Compound  Space group  Method  Result
SrCdInGa2  I-4m2, #119  r²SCAN  R at λ = 450 nm 57 %; R at λ = 550 nm 61 %; R at λ = 633 nm 57 %; R at λ = 650 nm 56 %
Zn2(HPO3)2·5H2O  P-1  r2SCAN+SOC  energy separation of the spin-split valence bands 0.00 meV; linear spin-splitting coefficient for holes 0.00 eV Å; conduction-electron spin splitting 0.00 meV; CB spin-splitting coefficient α 0.00 eV Å
C12H22O4  P-1  r2SCAN+rVV10  electron effective mass at 3° from c* 1.5 m_e; effective electron mass at 7° to the a direction 2.9 m_e; effective mass of electrons (16° from the normal to the a–c plane) 5.0 m_e
AgAu2O4  I4_1/a, #88  HSE06  computed minimum direct energy gap 1.53 eV
AgAl4  I4/m, #87  r²SCAN  mean Ag Bader volume 21.4 Å^3; mean Al Bader volume 15.1 Å^3
Sr2MgZn  P4/mmm, #123  r²SCAN  Zn 3d orbital occupancy per atom 10; occupied Zn 3d band centre relative to E_F -7.14 eV
MgRh4CuGa2  P4/mmm, #123  r²SCAN  elastic stiffness C11 327 GPa; elastic stiffness C12 105 GPa; elastic stiffness C13 147 GPa; elastic stiffness C33 284 GPa; elastic stiffness C44 110 GPa; elastic stiffness C66 66.4 GPa
Ir2GeAs  Pmc21  r²SCAN  volume per atom 15.8 Å^3/atom
Sc4Ga2Al5  P2/m, #10  r²SCAN  elastic stiffness C44 80.1 GPa; elastic stiffness C55 51.4 GPa; elastic stiffness C66 77.8 GPa; elastic stiffness C15 -4.3 GPa; elastic stiffness C25 2.2 GPa; elastic stiffness C35 5.4 GPa
La2Mg16Ga  R3m, #160  r²SCAN  volume per atom 24.2 Å^3/atom
Mg3FeAl12Si4O24(BO3)4  Pm, #6  r2SCAN+U shifted to the HSE06 gap  refractive index n (λ → ∞) 1.60; high-frequency relative permittivity 2.57; real part of the complex refractive index at 589 nm 1.62; static electronic birefringence 0.027; birefringence at 589 nm 0.029; Abbe number (ν_d) 73
TiIrCuZn  I-4m2, #119  r²SCAN  real part of the dielectric function at 633 nm 4.7; ε″(633 nm) 27
FePd14Al  P4/mmm  r²SCAN  total magnetic moment per atom 0.40 Bohr magnetons per atom
CaNiSb  Pnma, #62  r²SCAN  plasma frequency ω_p 3.35 eV; root mean square (RMS) electron velocity on the Fermi surface 4.06 ×10⁵ m/s; product of resistivity and mean free path 18.6 ×10⁻¹⁶ Ω m²; lowest plasma frequency ω_p 2.64 eV; largest principal value of ω_p 4.28 eV; product of bulk resistivity and mean free path (ρ_0λ) along the optimal axis 11.0 ×10⁻¹⁶ Ω m²
C12H22CaO14  C2, #5  r2SCAN+rVV10  shortest H–O bond length 0.98 Å; shortest H–C bond length 1.09 Å; shortest C–O bond length 1.26 Å; shortest Ca–O bond length 2.39 Å
ThI3Cl  C2/m  HSE06  computed bandgap energy 3.41 eV
WNiRh2  I4/mmm, #139  r²SCAN  L* 81; a* value 2; b* value -4; chroma C* 4
BaLaAgO3  P2_1/m, #11  r²SCAN  enthalpy of formation -2.51 eV/atom
Mn5As4  I4/m, #87  r²SCAN  shortest Mn–As bond length 2.51 Å
Mg2CdZn2S5  I-4m2, #119  r²SCAN  EFG tensor eigenvalue V_zz for Mg -0.20 ×10²¹ V/m²; EFG asymmetry (Mg) 0.71; size of the Mg NMR quadrupolar coupling C_Q 0.965 MHz; highest zero-field quadrupole resonance frequency of the Mg nuclei 0.268 MHz; EFG tensor eigenvalue V_zz for Cd -4.12 ×10²¹ V/m²; EFG asymmetry (Cd) 0.00
KCuPO4  Cmce, #64  r2SCAN+U  K 3p orbital occupancy per atom 6.0; centroid of the occupied K 3p PDOS (E_VBM = 0) -11.26 eV; Cu 3d orbital occupancy per atom 9.2; centroid of the occupied Cu 3d PDOS (E_VBM = 0) -3.46 eV; P 3p orbital occupancy per atom 1.1; centroid of the occupied P 3p PDOS (E_VBM = 0) -5.01 eV
ZrTe2Br2  C2/m, #12  r2SCAN+rVV10 shifted to the HSE06 gap  589 nm refractive index along an indicatrix axis inclined at 52° to a 3.07; refractive index for 589 nm light polarised parallel to the b-axis 3.34; 589 nm refractive index for polarization 28° off the c-axis 5.48
Fe4PdAl5  P4/mmm  r²SCAN  electronic density of states at the Fermi level N(E_F) 0.46 per eV per atom
La2ThPN5  I4/mcm, #140  r2SCAN shifted to the HSE06 gap  refractive index n (λ → ∞) 2.68; high-frequency relative permittivity 7.20; real part of the complex refractive index at 589 nm 2.87; static electronic birefringence 0.020; birefringence at 589 nm 0.016; absorption threshold for vertical transitions at α = 1 μm⁻¹ 2.42 eV
Y4GeAs3  Pm-3m, #221  r²SCAN  mean Bader effective charge Q_B of Y 1.78 e; mean Bader effective charge Q_B of Ge -1.72 e; mean Bader effective charge Q_B of As -1.80 e
TaRh2Ir  P4/mmm, #123  r²SCAN  EFG tensor eigenvalue V_zz for Ta 3.31 ×10²¹ V/m²; EFG asymmetry (Ta) 0.00; size of the Ta NMR quadrupolar coupling C_Q 254 MHz; highest zero-field quadrupole resonance frequency of the Ta nuclei 54.4 MHz; EFG tensor eigenvalue V_zz for Rh -2.37 ×10²¹ V/m²; EFG asymmetry (Rh) 0.74
Sr2MgS3  Pnma, #62  r²SCAN  valence-band separation E_v1 − E_v2 0.14 eV
BaSc2Bi2  I4/mmm  r2SCAN+rVV10  electronic density of states at the Fermi level N(E_F) 0.50 per eV per atom
C6H6N2O3  P-1, #2  HSE06  computed minimum direct energy gap 4.46 eV; computed SOC-corrected band gap 4.40 eV
SrInAsO  P6_3mc, #186  r2SCAN shifted to the HSE06 gap  refractive index n (λ → ∞) 2.61; high-frequency relative permittivity 6.81; real part of the complex refractive index at 589 nm 2.97; static electronic birefringence 0.395; birefringence at 589 nm 0.693; absorption threshold for vertical transitions at α = 1 μm⁻¹ 1.75 eV
Fe2NiPd  I4/mmm, #139  r²SCAN  mean Bader effective charge Q_B of Fe 0.44 e; mean Bader effective charge Q_B of Ni -0.16 e; mean Bader effective charge Q_B of Pd -0.73 e
ZrCoNiSi2  I-4m2  r²SCAN  Zr 4d orbital occupancy per atom 3.1; occupied Zr 4d band centre relative to E_F -2.66 eV; Co 3d orbital occupancy per atom 8.0; occupied Co 3d band centre relative to E_F -2.26 eV; Ni 3d orbital occupancy per atom 8.9; occupied Ni 3d band centre relative to E_F -2.71 eV